We ran r2SCAN+rVV10 on Ga₂NaKCl₈ (space group R3̄) and found that its normalized first moment of the occupied Cl 3p projected density of states about the VBM is -1.18 eV.
We ran r2SCAN meta-GGA on Na3Cr2NpSe6 (space group C2/m) and found that its normalized first moment of the occupied Se 4p projected density of states about the VBM is -3.06 eV.
When Er₂GeI₂ (space group P3̄m1) is calculated with r2SCAN+rVV10, the normalized first moment of the occupied I 5p projected density of states about the VBM is -3.58 eV.
We ran r2SCAN+rVV10 on InAuSe₂ (space group C2) and found that its normalized first moment of the occupied Se 4p projected density of states about the VBM is -2.46 eV.
We ran r2SCAN+U on PuNa₂KCl₆ (space group R3) and found that its normalized first moment of the occupied Cl 3p projected density of states about the VBM is -2.59 eV.
When Pu₂MgCs₂Se₆ (space group C2/m) is calculated with r2SCAN+rVV10, the normalized first moment of the occupied Se 4p projected density of states about the VBM is -1.66 eV.
When In₂TlCs₃I₆ (space group C2/m) is calculated with r2SCAN+rVV10, the normalized first moment of the occupied In 5s projected density of states about the VBM is -2.49 eV, the electron occupation of the 5p subshell per indium atom is 0.9, the electron occupation of the 5p subshell per iodine atom is 5.5 and the normalized first moment of the occupied I 5p projected density of states about the VBM is -1.58 eV.
We ran r2SCAN+rVV10 on ZnGdCsTe₃ (space group Cmcm) and found that its normalized first moment of the occupied Zn 3d projected density of states about the VBM is -6.88 eV, its electron occupation of the 5s subshell per tellurium atom is 1.8, its normalized first moment of the occupied Te 5s projected density of states about the VBM is -10.51 eV, its electron occupation of the 5p subshell per tellurium atom is 4.8 and its normalized first moment of the occupied Te 5p projected density of states about the VBM is -1.81 eV.